When AcOOH-mediated oxidation of the silicon model compound SiH2(OH)–SiH2F at its Si–Si bond in water (3 further explicit waters, etchant at 1 mol/L, multistep oxidation) is calculated with ωB97M-V/SMD//B3LYP-D4 (remark: this method missed its lab check), the ΔG‡(25 °C, largest rise from reactants or any earlier minimum) is 64.2 kJ/mol, the log10 of the reaction rate per bond in 1/s from the Eyring equation at 25 °C with 1 M etchant is 1.5 and the log_10 of the per-bond second-order Eyring rate constant (M⁻¹ s⁻¹) at 25 °C in the dilute limit is 1.5.
When Si–N bond cleavage in Si(OH)3-N(SiH3)2 (a silicon nitride cluster model) by HF2⁻ with NH4⁺ in aqueous solution (3 further explicit waters, etchant at 1 mol/L, its parts already together, associative path) is calculated with ωB97M-V/SMD//B3LYP-D4 (remark: this method missed its lab check; ωB97M-V's Si-N barriers are far below those from measured etch rates), the ΔG‡(25 °C, largest rise from reactants or any earlier minimum) is 62.6 kJ/mol and the decadic logarithm of the Eyring–Polanyi rate per bond in s⁻¹ at 25 °C with the pre-formed etchant complex at 1 mol dm⁻³ is 1.8.
We ran r2SCAN-D4/SMD//B3LYP-D4 on aqueous Si–O scission in a Si(OH)3-OSiH3 cluster used to model SiO2 (H2O as the attacking species, ethylenediamine as the promoter) (3 further explicit waters, etchant at 1 mol/L, associative path) (remark: this method missed its lab check) and found that its ΔG‡(25 °C, largest rise from reactants or any earlier minimum) is 53.6 kJ/mol and its log10 of the reaction rate per bond in 1/s from the Eyring equation at 25 °C with 1 M etchant is 3.4.
We ran PBE0-D3(BJ)/SMD//B3LYP-D4 on H3PO4-mediated Si–N bond cleavage in the SiF3-NH2 cluster model of SiN_x in water (3 further explicit waters, etchant at 1 mol/L, associative path) (remark: this method missed its lab check; another path, with a much lower barrier, may be taken instead; ωB97M-V's Si-N barriers are far below those from measured etch rates) and found that its ΔG‡(25 °C, largest rise from reactants or any earlier minimum) is 67.2 kJ/mol and its log10 of the reaction rate per bond in 1/s from the Eyring equation at 25 °C with 1 M etchant is 1.0.
We ran ωB97M-V/SMD//B3LYP-D4 on HF2⁻-induced Si–Si bond breaking in water at SiH-Si underneath the dimer of the H-passivated Si9 cage mimicking Si(100) (3 further explicit waters, etchant at 1 mol/L, direct path with no adduct) (remark: this method missed its lab check; a lower path may exist) and found that its ΔG‡(25 °C, largest rise from reactants or any earlier minimum) is 108.2 kJ/mol, its log10 of the reaction rate per bond in 1/s from the Eyring equation at 25 °C with 1 M etchant is -6.2 and its log_10 of the per-bond second-order Eyring rate constant (M⁻¹ s⁻¹) at 25 °C in the dilute limit is -6.2.
When the aqueous cleavage of the Si-Si bond of Si(SiH3)(CH3)(OH)-SiH3 (a cluster model of silicon with carbon) by HF (3 further explicit waters, etchant at 1 mol/L, associative path) is calculated with r2SCAN-D4/SMD//B3LYP-D4 (remark: this method missed its lab check), the ΔG‡(25 °C, largest rise from reactants or any earlier minimum) is 87.3 kJ/mol and the log10 of the reaction rate per bond in 1/s from the Eyring equation at 25 °C with 1 M etchant is -2.5.
We ran ωB97M-V/SMD//B3LYP-D4 on the aqueous cleavage of the Si-C bond of Si(OH)3-CH2SiH3 (a cluster model of SiC or SiCO) by HF2⁻ (1 further explicit water, etchant at 1 mol/L, associative path) (remark: this method missed its lab check; B3LYP-D4 and ωB97M-V disagree, so the saddle may be misplaced; with so few waters the separated reactants lie too high, so the etchant seems too reactive) and found that its ΔG‡(25 °C, largest rise from reactants or any earlier minimum) is 135.0 kJ/mol, its log10 of the reaction rate per bond in 1/s from the Eyring equation at 25 °C with 1 M etchant is -10.9 and its log_10 of the per-bond second-order Eyring rate constant (M⁻¹ s⁻¹) at 25 °C in the dilute limit is -10.9.
We ran LC-ωPBE-D3(BJ)/SMD//B3LYP-D4 on the aqueous cleavage of the Si-H bond of Si(BH3⁻)(SiH3)(OH)-H (a cluster model of silicon with boron) by water (3 further explicit waters, in pure water, direct path with no adduct) (remark: this method missed its lab check) and found that its ΔG‡(25 °C, largest rise from reactants or any earlier minimum) is 148.3 kJ/mol and its log10 of the Eyring rate constant per bond (s⁻¹) in pure water at 25 °C is -13.2.
When the aqueous reaction Si(NH2)2F-NHSiH3 + F⁻ (Si–N cleavage, SiN_x cluster model) (4 further explicit waters, etchant at 1 mol/L, an alternative to the lowest path found, associative path) is calculated with LC-ωPBE-D3(BJ)/SMD//B3LYP-D4 (remark: this method missed its lab check; ωB97M-V's Si-N barriers are far below those from measured etch rates), the ΔG‡(25 °C, largest rise from reactants or any earlier minimum) is 86.9 kJ/mol.
We ran ωB97M-V/C-PCM//B3LYP-D4 on Ge–O scission by 2 HF(aq) in the Ge(OH)3-OGe(OH)3 cluster representing GeO2 (3 further explicit waters, etchant at 1 mol/L, its parts already together, associative path) (remark: this method missed its lab check) and found that its ΔG‡(25 °C, largest rise from reactants or any earlier minimum) is 49.8 kJ/mol and its decadic logarithm of the Eyring–Polanyi rate per bond in s⁻¹ at 25 °C with the pre-formed etchant complex at 1 mol dm⁻³ is 4.1.
When the aqueous cleavage of the Si-H bond of Si(OH)2F-H by water (3 further explicit waters, in pure water, associative path) is calculated with ωB97M-V/C-PCM//B3LYP-D4 (remark: this method missed its lab check), the ΔG‡(25 °C, largest rise from reactants or any earlier minimum) is 89.0 kJ/mol and the log10 of the Eyring rate constant per bond (s⁻¹) in pure water at 25 °C is -2.8.
When Hf–N bond cleavage in Hf(OH)3-NHHf(OH)3 (a cluster model of the oxidized hafnium nitride surface) by F⁻ in aqueous solution (3 further explicit waters, etchant at 1 mol/L, a path on which the metal first binds the new group) is calculated with PBE0-D3(BJ)/SMD//B3LYP-D4 (remark: this method missed its lab check; the metal has fewer neighbors than in many solids, so may react far more easily than its film; the metal may hold too few waters; ωB97M-V's barriers on metals are below measured ones; forms with a further bridge, which can be much lower, were left out), the ΔG‡(25 °C, largest rise from reactants or any earlier minimum) is 74.7 kJ/mol and the log10 of the reaction rate per bond in 1/s from the Eyring equation at 25 °C with 1 M etchant is -0.3.